Computed values

formula & symmetry & method & C44 [GPa] & Poisson's ratio (Hill) & polycrystalline longitudinal elastic wave velocity v$_l$ [km/s] & transverse elastic wave velocity in the polycrystal [km/s] & elastic Debye temperature θ$_D$ [K] \\
\hline
Ba$_2$PbAl & No. 160 & PET-OMat-S (machine-learned potential) & 2.72 & 0.311 & 2.169 & 1.135 & 106.3 \\
FeV$_2$InN & No. 123 & PET-OMat-S (machine-learned potential) & 83.40 & 0.301 & 5.642 & 3.011 & 429.4 \\